According to r²SCAN, Cd5 Pb1 Se6 [C2/m, no. 12] (remark: without LO-TO splitting) has a top optical phonon of 168 cm-1.

At the r²SCAN level, TiGeO4 [P2/c] (remark: without LO-TO splitting) shows a top optical phonon of 808 cm-1.

According to PBEsol, Si2 Ta1 V1 [P2/m, no. 10] (remark: without LO-TO splitting) has a top optical phonon of 414 cm-1.

At the r²SCAN level, SrAl2O4 [P21/m] (remark: without LO-TO splitting) shows a top optical phonon of 708 cm-1.

At the PBEsol level, Al2 Pt1 Sr1 Zn1 [I4mm, no. 107] (remark: without LO-TO splitting) shows a top optical phonon of 301 cm-1.

According to PBEsol, wurtzite-kesterite Cu₂ZnSiS₄ (-2% axial strain in the [100] direction) (remark: without LO-TO splitting) has a top optical phonon of 513 cm-1.

At the r2SCAN+rVV10 level, Nb2 Pd1 Se6 [C2/m, no. 12] (lattice parameters set to PdNb₂S₆ values) (remark: without LO-TO splitting) shows a top optical phonon of 314 cm-1.

At the r²SCAN level, B1 Ni2 [I4/mcm, no. 140] (remark: without LO-TO splitting) shows a top optical phonon of 497 cm-1.

According to AM05, L10 FePt [P4/mmm, no. 123] (remark: without LO-TO splitting) has a top optical phonon of 237 cm-1.

According to r²SCAN, Hg1 Li2 Se4 Si1 [I4̄2m, no. 121] (remark: without LO-TO splitting) has a top optical phonon of 437 cm-1.

According to r²SCAN, GaAl3N4 [R-3m] (-0.75% uniaxial strain along [1-100]) (remark: without LO-TO splitting) has a top optical phonon of 842 cm-1.

At the PBEsol level, Ca1 Nb2 Pt2 [I4/mmm, no. 139] (remark: without LO-TO splitting) shows a top optical phonon of 210 cm-1.

According to MACE-MPA-0 (machine-learned potential), Au1 Ga3 Sc2 [P3m1, no. 156] (remark: without LO-TO splitting) has a top optical phonon of 227 cm-1.

At the HSE06 level, In2 O2 Sr2 Te3 [C2/m, no. 12] (remark: without LO-TO splitting) shows a top optical phonon of 522 cm-1.

At the PBEsol level, L12 TiIr₃ ((001)-plane biaxial strain: -1%) (remark: without LO-TO splitting) shows a top optical phonon of 226 cm-1.

According to HSE06, TiZnIn2 [P4/mmm] (on the lattice of ScZnIn2) (remark: doubtful: differences from other cells or methods may come from unequal k-meshes, smearings or other settings; without LO-TO splitting) has a top optical phonon of 190 cm-1.